DFT results

the gas-phase oxidative addition WCp2 + H2 → WH2Cp2 | ωB97M-V//ωB97X-D3(BJ) (remark: this method missed its lab check on transition metals' reaction enthalpies; strong spin-orbit coupling is left out) | molar Gibbs energy change on reaction at 400 °C and a pressure of 1 bar: -71.2 kJ/mol
Pt at the Σ13 symmetric tilt grain boundary of bcc Mo with boundary plane (510) and tilt axis [001], Mo substitutional site, 2.2 Å off the boundary plane, 1 solute/0.76 nm² | DFT (r2SCAN) (remark: this method missed its lab check) | segregation energy from substitutional solution in bulk molybdenum (negative when the solute is bound): -0.87 eV
zirconium-doped 2H-MoS2 (P63/mmc) at a doping concentration of 2.3×10²¹ cm⁻³ (12.5% of Mo sites), regular array of neutral impurities in a bulk layered crystal clamped at its undoped r2SCAN+rVV10 lattice | r2SCAN+rVV10 (remark: not checked against measurements) | mean stress-free linear lattice strain: 0.585 % | lattice strain parallel to c on releasing the cell constraint: -1.662 % | lattice strain perpendicular to the c axis upon cell relaxation: 1.709 % | ratio of linear lattice strain to dopant concentration, ε/N: 2.54 Å3 | theoretical bandgap shift caused solely by the dopants' lattice strain: -0.119 eV
amorphous oxide of In and Zn in the atomic ratio 1:3, O atom (bonded to 1 In and 2 Zn; 3.21 Å from the defect) at an O vacancy holding one H (charge +1; as H on metal; the missing O was bonded to 1 In and 3 Zn; nearest metals Zn at 2.0 Å, Zn at 2.1 Å, In at 2.4 Å, Zn at 2.8 Å and Zn at 3.4 Å) | LAK on r2SCAN geometries (remark: such values missed their lab check; a learned potential made the glass) | oxygen-17 quadrupolar coupling C_Q: 4.00 MHz
initially clean monoclinic WO3(001) with 0.9 HBr per nm² adsorbed, reaction HBr(g) → HBr(surface, split or whole), periodic surface cell, 1.08 nm² in area | rev-vdW-DF2//r2SCAN+rVV10 (remark: not checked against measurements) | integral reaction energy at this coverage, averaged from zero coverage: -0.61 eV
monoclinic HfO2, tantalum–hydrogen complex (Ta_Hf–H_i), charge +1, spin 1/2, about C1 symmetry, nucleus: O with 1 H at 1.91 Å, 1 Ta at 2.06 Å and 2 Hf at 2.08 to 2.14 Å, 2.06 Å from the atom with the most spin | DD-PBE0 on HSE06 geometries (remark: this charge is never the stable one) | a_iso(¹⁷O): 3.41 MHz | electron–nuclear dipolar coupling constant T for ¹⁷O (A∥ = A_iso + 2T): -3.87 MHz | C_Q(¹⁷O): -1.71 MHz | net spin within the atom's Voronoi cell: 0.040 electrons
TaN(001)–amorphous HfO2–TaN(001) junction with O added at an areal density of 4.8 nm⁻², Hf atom (bonded to 6 O at 1.98 to 2.28 Å; bonded to the added O; 3.0 Å into the amorphous HfO2 from the electrode's outer plane) at interstitial O (1.9 Å into the amorphous HfO2 from the electrode's outer plane) in a stack | PBEsol ΔSCF on r2SCAN geometries (remark: atoms' shifts narrowly missed their lab check; one small model of the interface; the stack has a lower, rebuilt form; includes a wider rearrangement of the stack; a final state screened by an electron from the metal, up to 1 eV under the poorly screened one; the oxide's binding energies are probably too high) | E_B^F(Hf 4f, solid) − E_B^V(Hf 4f, HfF4 gas): -8.20 eV
Co65Ta35 as a non-crystalline solid, melt-quenched, ferromagnetic initial moments | r2SCAN on PBEsol geometries (remark: from only two cells; some moments ended antiparallel, which may not be the lowest order; this functional tends to overestimate metals' moments; a learned potential made the glass) | average size of the atomic magnetic moments: 0.59 Bohr magnetons | maximum local moment size: 1.73 Bohr magnetons
In diffusion along the coincidence interface of Cu(111) with Ti-terminated TiN(111), matched at 4:3 surface cells, rotated by 30°, TiN strained by -2.4% and -2.4% | DFT (r2SCAN) (remark: this method missed its lab check; an idealized interface; may depend on the cell's width) | energy of the In interstitial/interstitialcy relative to the lowest-energy In configuration there: 3.47 eV
amorphous In-Ga-Zn oxide (In:Ga:Zn = 2:1:3), O atom (bonded to 2 In, 1 Ga and 1 Zn; 2.99 Å from the defect) at an O vacancy holding one H (charge +1; as H on metal; the missing O was bonded to 1 Ga and 2 Zn; nearest metals Ga at 1.8 Å, Zn at 1.9 Å, Zn at 2.1 Å, Zn at 2.9 Å and Ga at 3.3 Å) | HSE06 on r2SCAN geometries (remark: such values missed their lab check; a learned potential made the glass) | oxygen-17 quadrupolar coupling C_Q: 3.75 MHz
Cu [Fm-3m, #225], type A step (close-packed edge, {100}-type riser) between (111) terraces, not reconstructed, height of one monolayer | r2SCAN+rVV10 on rescaled PBEsol geometries (remark: this method missed its lab check; not resolved from 1) | step energy per unit length relative to that of the close-packed B step (triangular microfacet), as a ratio: 1.05
amorphous oxide of In and Ga in the atomic ratio 1:5, O atom (bonded to 3 Ga; 2.71 Å from the defect) at an O vacancy holding one H (charge +1; as H on metal; the missing O was bonded to 4 Ga; nearest metals Ga at 1.9 Å, Ga at 2.1 Å, Ga at 2.5 Å, Ga at 2.7 Å and Ga at 3.0 Å) | HSE06 on r2SCAN geometries (remark: such values missed their lab check; a learned potential made the glass; the structure isn't a minimum in HSE06; includes a lasting rearrangement of the glass) | oxygen-17 quadrupolar coupling C_Q: 7.35 MHz